DFT results

DFT-HSE06 run on eta-AuSn4 in Ccce, (100) slab, 9.8 Å thick finished: calculated energy gap = 0.00 eV
DFT-HSE06 run on BaTiH4 in R-3m finished: calculated energy gap = 0.00 eV
DFT-HSE06 run on lithium hexafluorophosphate (LiPF6) in Fm-3m, (001) slab, 14.6 Å thick finished: calculated energy gap = 10.11 eV
DFT-HSE06 run on TaW2Mo5 in I4/mmm finished: calculated energy gap = 0.00 eV
DFT-r2SCAN run on TaCo2In in Fm-3m, (110) surface, 6.4 Å film finished: calculated energy gap = 0.00 eV
DFT-HSE06 run on MoMnAs, thin (110)-oriented layer, thickness t ≈ 8 Å (ordered-cell indices), Fe substitution at the outermost Mn sites finished: calculated energy gap = 0.00 eV
DFT-HSE06 run on NbMo2Pt in Ama2, (110) slab, 4.1 Å thick finished: calculated energy gap = 0.00 eV
DFT-HSE06 run on InGa2N2As in Imm2, (010) slab, 7.3 Å thick finished: calculated energy gap = 0.00 eV
DFT (LDA) run on ScRh2Si2 in I4/mmm, (100) slab, 3.9 Å thick finished: calculated energy gap = 0.00 eV
HSE06+D3(BJ) run on W3Se5S in Cm finished: calculated energy gap = 1.48 eV
DFT-r2SCAN run on Al2BiSbO8 in Cmmm (remark: doubtful) finished: calculated energy gap = 1.02 eV
MS0 run on TaIrO4 in C2/m, (100) slab, 17.8 Å thick finished: calculated energy gap = 0.92 eV
DFT-r2SCAN run on K2MnCl4Br2 in I4/mmm, (101) slab, 11.3 Å thick finished: calculated energy gap = 0.96 eV
HSE03 run on Nb2Co7 in C2/m, (001) slab, 5.8 Å thick finished: calculated energy gap = 0.00 eV
DFT-HSE06 run on Zr4N in Cmce, (110) slab, 8.4 Å thick finished: calculated energy gap = 0.00 eV
r2SCAN+SOC run on Pd4Au2Cu5 in C2/m finished: calculated energy gap = 0.00 eV